According to r2SCAN+rVV10, Re(0001) on top of baddeleyite-type ZrO2(111) has a spacing of 1.39 Å. According to r2SCAN+rVV10, CuPd(110) on TiO2(101) (anatase structure) has a spacing of 1.82 Å. At the r2SCAN+rVV10 level, Ta(110) on LiTaO3(11−20) (lithium niobate structure) shows a spacing of 1.30 Å. At the r2SCAN+rVV10 level, Be(0001) on top of AlF3(11−20) shows a spacing of 2.89 Å. According to r2SCAN+rVV10, Rh(111) on Nb-ended NbB2(0001) (aluminium diboride structure) has a spacing of 2.18 Å. At the r2SCAN+rVV10 level, CuZn(110) on top of ZnGa2O4(001) shows a spacing of 1.74 Å. At the r2SCAN+rVV10 level, Sb(0001) on top of rock salt-type TaN(110) shows a spacing of 2.46 Å. According to r2SCAN+rVV10, Ta(110) on top of Sr-ended SrVO3(001) has a spacing of 2.34 Å. At the r2SCAN+rVV10 level, CuAu(101) on top of rutile-type GeO2(110) shows a spacing of 2.01 Å. According to r2SCAN+rVV10, Ag(111) on top of KTaO3(110) has a spacing of 2.08 Å. According to r2SCAN+rVV10, Ni(111) on top of Na2O(111) has a spacing of 2.76 Å. At the r2SCAN+rVV10 level, Be(0001) on top of Cu2O(111) shows a spacing of 0.76 Å. At the r2SCAN+rVV10 level, Bi(0001) on top of Si2N2O(010) shows a spacing of 2.21 Å. At the r2SCAN+rVV10 level, Mg(0001) on Al2O3(0001) (corundum structure) shows a spacing of 1.96 Å. At the r2SCAN+rVV10 level, Ni(111) on top of HfGeO4(001) shows a spacing of 1.92 Å. At the r2SCAN+rVV10 level, Pd(001) on MgGa2O4(001) (spinel structure) shows a spacing of 2.22 Å.